| Crystal | Case | Functional | Remark | Bader charge of Si (ground state) [e] | Bader charge of Si (with the core hole, counting its charge) [e] | Adsorbate's gain of Bader electrons with the core hole (which overstates the charge transfer) |
|---|---|---|---|---|---|---|
| silanol-terminated SiO2 (α-cristobalite, (101) face) with 4.9 single ≡Si–OH sites per nm² | Si atom (in Cl5Si2; bonded to 3 Cl and Si) of the adsorbed product of the step O-H* + Si2Cl6 → O-Si(SiCl3)Cl2* + HCl (SiCl3 = trichlorosilyl), at a coverage of 0.61/nm² | r2SCAN on r2SCAN+rVV10 geometries | the product may have lower forms | 2.07 | 1.37 | 0.09 |